Calculated properties

[PBE] AgAl4Cu11 (#115), at 6 GPa: relative change in volume ΔV/V0 = -4.173 %
[PBE] TiYO3 (P3m1), at 20 GPa: relative change in volume ΔV/V0 = -11.26 %
[PBEsol] Hf2TiO6 (I4/mmm), at 4 GPa: relative change in volume ΔV/V0 = -1.436 %
[rev-vdW-DF2] CGe2Si (#156), at 1 GPa: relative change in volume ΔV/V0 = -1.713 %
[PBE+D3(BJ)] SnZnO2 (P4mm), at 2 GPa: relative change in volume ΔV/V0 = -7.163 %
[PBE+D3(BJ)] MoReS4 (#187), at 2 GPa: relative change in volume ΔV/V0 = -3.439 %
[rev-vdW-DF2] C3Pb4Si (#156), at 6 GPa: relative change in volume ΔV/V0 = -9.485 %
[PBEsol] Cu2NiZn (#123), at 3 GPa: relative change in volume ΔV/V0 = -1.698 %
[PBE] CdInAlO4 (R3m), at 5 GPa: relative change in volume ΔV/V0 = -3.154 %
[PBE+D3(BJ)] MoS2TaTe2 (#156), at 2 GPa: relative change in volume ΔV/V0 = -3.431 %
[PBEsol] AsBiIP (#156), at 1 GPa: relative change in volume ΔV/V0 = -2.157 %
[PBE] O2Si (#182), at 8 GPa: relative change in volume ΔV/V0 = -15.00 %